formula, symmetry, case, theory, remark, heat of formation [eV atom⁻¹], experimental value
Ge5HfN4O6, Cm, -, MACE-MPA-0+D3(BJ) (machine-learned potential), -, -1.3, -
AlAsGaN, P222_1, -, DFT-PBE, -, -0.3, -
Br2Cl3Li5, R-3m, -, PET-MAD-S 1.6+D3(BJ) (machine-learned potential), -, -2.0, -
Al3Ga5S3Se3Te2, P3m1, -, PBE+D3(BJ), -, -0.6, -
Li5Mg, P-62m, -, SevenNet-0 (machine-learned potential), -, 0.0, -
I2InTl, -, 2D slab, DFT (r2SCAN), doubtful: it includes the strain energy of another functional's geometry, -0.7, -
Pt3S2SeTe3, R3, -, DFT-PBEsol, -, -0.4, -
3C-carborundum, F-43m, -, rSCAN, doubtful: it includes the strain energy of another functional's geometry, -0.3, "formation enthalpy = -65.3 kJ/mol (β, cubic, 298 K)"
zirconium monogermanide, P6_3/mmc, -, AM05, doubtful: it includes the strain energy of another functional's geometry, -0.6, -
Pt3SSe5, Cm, -, PBE+D3(BJ), -, -0.4, -
AsGaInP, R3m, -, DFT-PBE, doubtful: it includes the strain energy of another functional's geometry, -0.2, -
BaO6SnSrZr, Pmmm, -, DFT (r2SCAN), doubtful: it includes the strain energy of another functional's geometry, -3.1, -